RPBE//r2SCAN+rVV10 predicts that the etch step (*O)3Si(CH3) + H2O(g) → (*O)2Si(CH3)(OH) + *OH (H2O breaking the Si-O back bond) on α-cristobalite SiO2(101) with 4.9 Si-CH3 per nm² (1.63 nm² slab model) (remark: r2SCAN+rVV10 missed its lab check on barriers; a lower path may exist) has an activation energy from the adsorbed state of 1.85 eV, a ΔETS vs. isolated reactants of 1.96 eV, a reverse barrier of 0.19 eV and an overall reaction barrier, taken as the greatest climb from any state to one after it of 1.96 eV. rev-vdW-DF2//r2SCAN+rVV10 gives the reaction SiH2Cl* → SiH2* + Cl* (decomposition of an adsorbed fragment; the group's Cl moves to a surface Si atom that is three or more bonds from its site, and its Si atom bonds to a surface Si atom that is two bonds from its site) at the two atoms of one dimer (Ge-SiH2Cl and Ge-Cl) on otherwise uncovered silicon (001) surface with 2×1 periodicity (lateral cell area of 2.36 nm²) (remark: r2SCAN+rVV10 missed its lab check on barriers; a state with two lone dangling bonds may have a lower, spin-polarized form) a reaction barrier of 0.54 eV and a reverse barrier of 0.93 eV. RPBE//r2SCAN+rVV10 gives the reaction SiHCl3(g) → SiHCl2* + Cl* (dissociative adsorption; the two halves go to the two atoms of one dimer) at whichever two nearby dimer atoms give the lowest path (bare Si and bare Si) on clean Si(001)-2×1, strained by +1.5% in its plane (2.44 nm² cell) (remark: r2SCAN+rVV10 missed its lab check on barriers; a barrierless path may exist) an activation energy from the adsorbed state of 0.22 eV, an energy of the transition state above the separated reactants of 0.36 eV, a reverse barrier of 1.94 eV and an effective energy barrier (largest climb from any state to any later state on the path) of 0.36 eV. r2SCAN+rVV10 predicts that the etch step HCl(g) → Cl (on 1 Hf) + H (on 1 O) (HCl splitting its H-Cl bond, starting over Hf and O) on aminated monoclinic HfO₂(001), with 3.8 bridging NH₂ and 3.8 bridging OH per nm² (A = 1.06 nm² per surface cell) (remark: not checked against measurements; no saddle was found; the surface is metastable, as it has a lower form) has an ETS − EIS of 0.00 eV. ωB97M-V//r2SCAN+rVV10 gives the reaction N-H* + AlH3(NMe3) → N-AlH2(NMe3)* + H2 (AlH3(NMe3) = trihydrido(trimethylamine)aluminium) on amorphous Si3N4 with 4.3 NH2 and 4.3 NH per nm² (1.16 nm² cell) (remark: r2SCAN+rVV10 missed its lab check on barriers; its edge-sharing tetrahedra may be unusually reactive; one patch of a glass that a learned potential made; the slab has a lower form) an activation barrier from the adsorbed state of 1.47 eV and a saddle-point energy relative to the isolated reactants of 0.32 eV. RPBE//r2SCAN+rVV10 predicts that the reaction RuCpEt(CO)2 → Ru(C5H5)(CO)2* + Et* (RuCpEt(CO)2 = dicarbonyl(cyclopentadienyl)(ethyl)ruthenium) on clean (110) facet of W (slab cell with a surface area of 1.13 nm²) (remark: r2SCAN+rVV10 missed its lab check on barriers) has an activation barrier from the adsorbed state of 0.55 eV and a saddle-point energy relative to the isolated reactants of -0.79 eV. RPBE//r2SCAN+rVV10 gives the ligand transfer F* + Si(CH3)4 → CH3* + SiF(CH3)3, which hands CH3 to a top Ca atom (originally bonded to 7 F) on (111) surface of CaF₂ (A = 1.52 nm² per surface cell) (remark: r2SCAN+rVV10 missed its lab check on barriers; a lower path may exist) an activation energy from the adsorbed state of 2.84 eV, a ΔETS (relative to the separated reactants) of 3.07 eV, a reverse activation energy from the adsorbed products of 1.03 eV and an overall activation energy with desorption included, taken as the largest climb from any state to a later one of 3.07 eV. optB88-vdW//r2SCAN+rVV10 predicts that the reaction Ru(tmm)(CO)3 → Ru(tmm)(CO)3* (between the inhibitors; Ru(tmm)(CO)3 = tricarbonyl(trimethylenemethane)ruthenium) at a full inhibitor layer of (dimethylamino)trimethylsilane (bound by SiMe3(NMe2) → SiC5H14N* + ½ H2; 2.0 per nm²) on clean (110) facet of Mo (slab cell with a surface area of 1.54 nm²) (remark: not checked against measurements; its electronic state is in doubt; the inhibitors move aside, over an unknown barrier; the top may be a constrained point on the way into the layer) has an activation barrier from the adsorbed state of 0.69 eV. HSE06-D3(BJ)//r2SCAN+rVV10 with a ωB97M-V cluster correction gives the etch step (*Ge)3GeH + H2O(g) + H2O(g) → (*Ge)3Ge(OH) + H2(g) + H2O(g) (H2O replacing H, with a second H2O as the proton's relay) on H-covered Ge(111) with one adatom bound to each topmost Ge (1.25 nm² slab model) (remark: r2SCAN+rVV10 missed its lab check on barriers) an activation energy from the adsorbed state of 1.97 eV, a ΔETS vs. isolated reactants of 1.49 eV, a reverse activation energy relative to the adsorbed products of 1.82 eV and an effective barrier (largest energy rise from an earlier to a later state along the pathway, including desorption) of 1.97 eV. rev-vdW-DF2//r2SCAN+rVV10 predicts that the reaction Mo(PhEt)2 → Mo(PhEt)* + PhEt* (Mo(PhEt)2 = bis(ethylbenzene)molybdenum) on bare Pt(111) (1.07 nm² cell) (remark: r2SCAN+rVV10 missed its lab check on barriers; crowded by its periodic images; from a constrained structure, not a true saddle; its electronic state is in doubt; the adsorbed molecule has a nearly broken bond) has an activation barrier from the adsorbed state of 0.59 eV. ωB97M-V//r2SCAN+rVV10 predicts that the reaction Be (adatom) + Ga (top layer) → Be (top layer) + Ga (adatom) (an adatom's exchange into the top layer) on clean (101̄0) face of GaN (lateral cell area of 1.32 nm²) (remark: not checked against measurements) has a reaction barrier of 0.52 eV and a reverse barrier of 2.61 eV. rev-vdW-DF2//r2SCAN+rVV10 predicts that the etch step (*C)3SiF + HF(g) → (*C)2SiF2 + *CH (HF breaking the Si-C back bond) on 4H-SiC(0001) surface with each topmost Si atom terminated by one H atom (0.98 nm² slab model) (remark: r2SCAN+rVV10 missed its lab check on barriers; on the hexagonally stacked one of this polytype's two terraces) has an activation energy from the adsorbed state of 2.52 eV, a ΔETS vs. isolated reactants of 2.29 eV and a reverse barrier of 1.41 eV. rev-vdW-DF2//r2SCAN+rVV10 predicts that the reaction O-H* + AlMe2Cl → O-AlMeCl* + CH4 (first ligand exchange) on hydroxylated α-Al2O3(0001), with 15.3 bridging OH per nm² (1.37 nm² cell) (remark: r2SCAN+rVV10 missed its lab check on barriers) has an activation energy from the adsorbed state of 0.59 eV, an energy of the transition state above the separated reactants of -1.20 eV and a reverse activation energy from the adsorbed products of 1.41 eV. RPBE//r2SCAN+rVV10 predicts that the reaction Al (second layer) + Si (top layer) → Al (top layer) + Si (second layer) (direct exchange between the top two layers; the two bonded atoms swap places directly, with no adatom or vacancy to help) on clean Si(001)-2×1, strained by +3.0% in its plane (2.51 nm² cell) (remark: not checked against measurements; a bare dimer is flat rather than buckled in some state; its electronic state is in doubt; on this stretched face a flat dimer may be lower) has a forward barrier from an intermediate state of 1.57 eV and a reverse barrier of 1.89 eV. ωB97M-V//r2SCAN+rVV10 gives the ligand transfer Cl* + Al(CH3)3 → CH3* + AlCl(CH3)2, which hands CH3 to a top Zn atom (originally bonded to 4 Cl) on δ-ZnCl₂(100) surface (A = 1.82 nm² per surface cell) (remark: r2SCAN+rVV10 missed its lab check on barriers) an activation energy from the adsorbed state of 0.39 eV, a ΔETS (relative to the separated reactants) of -0.14 eV, an Ea,rev (from an intermediate) of 0.04 eV and an overall activation energy with desorption included, taken as the largest climb from any state to a later one of 0.97 eV. r2SCAN+rVV10 gives the ligand transfer F* + Hhfac → hfac* + HF, which hands hfac to a top In atom (originally bonded to 6 F) on (011̄2) surface of InF₃ (A = 1.17 nm² per surface cell) (remark: this method missed its lab check on barriers) an activation energy from the adsorbed state of 0.47 eV, a ΔETS (relative to the separated reactants) of -0.47 eV and a reverse activation energy from the adsorbed products of 0.30 eV.